DFT (r2SCAN) predicts that MnCo₂Pb in No. 225 has an average volume per atom of 14 A^3/atom.
DFT-PBEsol predicts that Mn2FeAs in F-43m has an average volume per atom of 11 A^3/atom.